First-principles data

Q: What does r²SCAN+rVV10 give for the reaction Si-N + HCl → Si-Cl + H-N of one molecule with one Si-N bond in amorphous SiCN:H with a hydrogen content of 21 at.% (simulation cell Si₄₆N₃₂C₂₆H₂₈) (at one 1.79 Å bond picked for a low product, with the attacked Si bonded to 1 H and 3 N, and the leaving N to 3 Si at angles of 89° and 120° to the bond, in the product) (remark: the glass is a bond-switching model)?
A: The Bader charge of the attacked Si is 2.96 e, the Bader charge of the leaving N is -2.00 e, the Bader charge of the molecule's Cl is -0.78 e and the Bader charge of the transferred H is 0.44 e.